Within SevenNet-0 (machine-learned potential), MgCd5S4Se2 (space group Cm) is found to have an elastic Debye temperature θD of 198.2 K.
rhombohedral AsO3Y (space group R3m) was studied in DFT (PBEsol), where its static relative permittivity equals 7.5.